Within r²SCAN, C₂Ca₂Mn₂N (C2/m, no. 12) is found to have a resistivity–mean free path product along the worst axis of 929 ×10⁻¹⁶ Ω m².

Within r²SCAN, Ca2RuPdSn4 (Amm2) is found to have a resistivity–mean free path product along the worst axis of 28.3 ×10⁻¹⁶ Ω m².

Ba₂InSn₂ (C2/m, no. 12) was studied in r²SCAN, where its resistivity–mean free path product along the worst axis equals 186 ×10⁻¹⁶ Ω m².

AlCr₅Mn₆ (Cmmm, no. 65) was studied in r²SCAN, where its resistivity–mean free path product along the worst axis equals 24.2 ×10⁻¹⁶ Ω m² and its spin polarization of the current equals 37 %.